First-principles data

WO2Cl2_ads + H_ads → WO2Cl_ads + HCl_ads on the Si-terminated tetragonal WSi2(112) surface pre-covered by 7.2 hydrogen atoms per square nanometre (surface cell area 1.24 nm²) was studied in rev-vdW-DF2 (remark: the layer rearranges into a higher form than its reference, and a lower one may exist), where its r(W···Cl) of the scissile bond in the transition structure equals 3.29 Å, its length of the forming Cl-H bond in the transition state equals 1.73 Å, its ν‡ (magnitude of the imaginary frequency, fixed slab) equals 866 cm^-1, its q_ads(TS), net Bader charge equals -2.09 e and its zero-point energy contribution to the forward activation barrier equals -0.13 eV.